* Hg2Cd2ZnTe5 (I-4m2): strained cells' stresses (r2SCAN+rVV10) longitudinal modulus M passed to AMSET 65 GPa